Pd4In3 (R-3) | DFT (r2SCAN) | bulk modulus B 128 GPa
MgZrS₂ (P6₃/mmc) | MACE-MPA-0+D3(BJ) (machine-learned potential) | bulk modulus B 119 GPa
Mn₂FePtNi₂ (P4mm) | MACE-MPA-0 (machine-learned potential) | bulk modulus B 158 GPa
Sc₄BiSe₃ (Pmmm) | PET-OMat-S (machine-learned potential) | bulk modulus B 72 GPa
SrRu2Se6 (P-31m) | MACE-MPA-0 (machine-learned potential) | bulk modulus B 61 GPa
ZrNb3Si2 (Fmm2) | MACE-MPA-0 (machine-learned potential) | bulk modulus B 195 GPa
Ir₂PtAl₃ (P4/mmm) | DFT (r2SCAN) | bulk modulus B 233 GPa
WN₂ (R-3m) | HSE03 | bulk modulus B 355 GPa